r²SCAN+D3(BJ) predicts that a sheet of AsSe2 (space group C2/m) (2 layers) has an effective mass of electrons of 0.25 m_e. LDA predicts that ordered Sn0.5Ge0.5Te (space group #26) (remark: doubtful: it includes the strain energy of another functional's geometry) has a formation energy of -0.13 eV atom⁻¹. r2SCAN gives an In_Pd center (next to 2 Pd, 6 Ru and 4 Ta) in Pd3Ru3Ta2 (space group #47) (1-in-12 replacement) a lattice parameter a of 3.937 Å, a b-axis lattice constant of 4.036 Å, a unit cell dimension c of 7.518 Å, an average distance from the impurity site to the 12 nearest atoms of 2.816 Å and a change in cell volume per atom of 1.129 %. PBEsol predicts that a B_i^{0} center in Pd2GdO4 (space group #88) (28-atom simulation cell) has a largest displacement of a host atom of 0.571 Å.